DFT results

compound, space group, case, functional, remark, result
wurtzite ZnO, P63mc, "Ru on Zn's site, net spin 4 μB at charge +2 and 5 μB at charge +1, in a metastable form at charge +2", DD-r2SCAN, a lower electronic state was found; one vibration describes it poorly; such values missed their lab check, "Huang Rhys factor (charge +2, from the geometry of charge +1) 38; effective phonon energy (charge +2, along the +2/+1 configuration coordinate) 40 meV; Huang Rhys factor (charge +1, from the geometry of charge +2) 53; effective phonon energy (charge +1, along the +2/+1 configuration coordinate) 38 meV"
o-hafnium dioxide, Pca21, "C(O) center, on the O site with 3 Hf neighbours at a mean 2.10 Å, net spin 0 μB at charge 0 and 1 μB at charge -1, in a metastable form at charge -1", DFT-HSE06, a lower electronic state was found; one vibration describes it poorly; such values missed their lab check, "Huang Rhys factor (charge 0, from the geometry of charge -1) 25; effective phonon energy (charge 0, along the 0/-1 configuration coordinate) 48 meV; effective phonon energy (charge -1, along the 0/-1 configuration coordinate) 33 meV; emission width at 0 K (hole capture at charge -1) 0.39 eV"
alpha-quartz SiO2, P3221, "vacancy of Si next to interstitial H, net spin 1 μB at charge 0 and 0 μB at charge -1, in a metastable form at charge -1", DD-r2SCAN, one vibration describes it poorly; such values missed their lab check, "Huang Rhys factor (charge 0, from the geometry of charge -1) 59; effective phonon energy (charge 0, along the 0/-1 configuration coordinate) 36 meV; Huang Rhys factor (charge -1, from the geometry of charge 0) 45; effective phonon energy (charge -1, along the 0/-1 configuration coordinate) 48 meV; emission width at 0 K (hole capture at charge -1) 0.62 eV"
hexagonal La2O3, P-3m1, "Sn on La's site, net spin 0 μB at charge +1 and 1 μB at charge 0, in a metastable form at charge 0", DFT-r2SCAN, one charge is never the lowest (negative U); one vibration describes it poorly; such values missed their lab check, "Huang Rhys factor (charge +1, from the geometry of charge 0) 58; effective phonon energy (charge +1, along the +1/0 configuration coordinate) 31 meV; effective phonon energy (charge 0, along the +1/0 configuration coordinate) 23 meV"
wurtzite GaN, P63mc, "P on N's site next to interstitial F, net spin 0 μB at charge +1 and 1 μB at charge 0", HISS, one charge is never the lowest (negative U); one vibration describes it poorly; such values missed their lab check, "Huang Rhys factor (charge +1, from the geometry of charge 0) 77; effective phonon energy (charge +1, along the +1/0 configuration coordinate) 24 meV; Huang Rhys factor (charge 0, from the geometry of charge +1) 66; effective phonon energy (charge 0, along the +1/0 configuration coordinate) 32 meV"
zinc blende cadmium(II) telluride, -, "Sb(Cd) center, net spin 0 μB at charge +1 and 1 μB at charge 0", DD-r2SCAN, one vibration describes it poorly; such values missed their lab check, "Huang Rhys factor (charge +1, from the geometry of charge 0) 87; effective phonon energy (charge +1, along the +1/0 configuration coordinate) 9 meV; effective phonon energy (charge 0, along the +1/0 configuration coordinate) 6 meV; emission width at 0 K (hole capture at charge 0) 0.13 eV"
α-aluminium oxide, R-3c, "Ta(Al) center, net spin 3 μB at charge -1 and 2 μB at charge -2", HISS, one vibration describes it poorly; from an extrapolated curve; such values missed their lab check, "Huang Rhys factor (charge -2, from the geometry of charge -1) 49"
diamond-cubic Ge, Fd-3m, "N on Ge's site next to Sn on Ge's site, net spin 1 μB at charge 0 and 0 μB at charge -1", DFT-HSE06, one vibration describes it poorly; from an extrapolated curve; such values missed their lab check, "Huang Rhys factor (charge 0, from the geometry of charge -1) 23"
cubic gallium(III) arsenide, -, "nearest-neighbor O(As)–H(i) pair, net spin 0 μB at charge +2 and 1 μB at charge +1", DD-r2SCAN, one charge is never the lowest (negative U); one vibration describes it poorly; such values missed their lab check, "Huang Rhys factor (charge +2, from the geometry of charge +1) 22; effective phonon energy (charge +2, along the +2/+1 configuration coordinate) 24 meV; Huang Rhys factor (charge +1, from the geometry of charge +2) 22; effective phonon energy (charge +1, along the +2/+1 configuration coordinate) 26 meV; emission width at 0 K (electron capture at charge +2) 0.11 eV"
diamond cubic elemental silicon, -, "nearest-neighbor N(i)–O(i) pair, net spin 0 μB at charge +1 and 1 μB at charge 0", DFT-HSE06, one charge is never the lowest (negative U); one vibration describes it poorly; from an extrapolated curve; such values missed their lab check, "Huang Rhys factor (charge 0, from the geometry of charge +1) 14"